Calculated properties

CoCuAl in Fmmm by DFT (PBE) => density of states within about 0.2 eV of the Fermi energy 0.559 states/eV per atom, spin polarisation in the vicinity of the Fermi level -48.51 %, max. atomic spin moment m_s 1.359 μB
orthorhombic MgPd3 in Cmmm, No. 65, -2.4% strain applied along the [001] axis by vdW-DF-C09 (remark: doubtful: the average over energy may be far from the value at the Fermi level itself, and can even change the other way) => density of states within about 0.2 eV of the Fermi energy 0.697 states/eV per atom, average Fermi velocity 4.137 10⁵ m/s
tetragonal Pb2HfNbO6 in P4mm, No. 99, under 10 GPa by DFT (PBE) => density of states within about 0.2 eV of the Fermi energy 0.374 states/eV per atom
Zr3VC4 in Pm-3m, +2% biaxial strain in the (110) plane, other dimensions held by DFT (r2SCAN) => density of states within about 0.2 eV of the Fermi energy 0.339 states/eV per atom, E_strained − E_unstrained 17.03 meV/atom, half-trace of the in-plane stress tensor (compression negative) 10.80 GPa
Fe7Co in Im-3m by DFT (PBE) => density of states within about 0.2 eV of the Fermi energy 0.764 states/eV per atom, spin polarisation in the vicinity of the Fermi level 31.98 %, max. atomic spin moment m_s 2.469 μB
Ge7C in P-43m by DFT (r2SCAN) => density of states within about 0.2 eV of the Fermi energy 0.070 states/eV per atom
tetragonal LaPdRuSn2 in I-4m2, No. 119, +1.6% strain applied along the [001] axis by DFT (PBE) => density of states within about 0.2 eV of the Fermi energy 0.673 states/eV per atom, E_strained − E_unstrained 0.707 meV/atom, applied uniaxial stress (σ > 0 for tension) 1.034 GPa
hexagonal Cu2CdSn in P-6m2, No. 187, biaxial ε_∥ = +2.4%, (11-20) plane by DFT (r2SCAN) => density of states within about 0.2 eV of the Fermi energy 0.444 states/eV per atom, average Fermi velocity 9.805 10⁵ m/s